Simulation summary

formula	case	method	remark	result
hydroxylated m-HfO2 (001) bearing 7.6 bridge-bonded OH groups per nm²	one impact of a neutral 25 eV Ar atom, incident along the normal, aimed at a point 0.1 Å from the highest Hf atom, on a line that passes 1.83 Å from O at the top and 1.78 Å from O 0.3 Å below the top, slab at 0 K, at the moment of the greatest force on the projectile	r²SCAN	not checked against measurements; one trajectory, not a mean	potential energy referenced to the undisturbed surface and a distant projectile 19.52 eV
amorphous In-Zn oxide (In:Zn = 1:1)	O atom (neighbours Zn at 1.88 Å (which has 4 O), In at 2.03 Å (5 O), In at 2.16 Å (5 O); 3.18 Å from the defect) at an O vacancy with one H 3.4 Å away (charge -1; as H on metal; the missing O was bonded to 3 In and 1 Zn; the metals nearest to the vacant site are Zn at 1.6 Å, In at 1.9 Å, In at 1.9 Å, In at 2.8 Å and In at 3.4 Å)	LAK ΔSCF on r²SCAN geometries	not checked against measurements; a learned potential made the glass; it may ionize in a larger cell; metals trap two of the electrons, and in HSE06 such forms are almost never as stable as charge +1; without the cell's charged background, about 0.2 eV higher per unit of positive charge	O 1s binding energy relative to the average for oxygen in the defect-free film -0.44 eV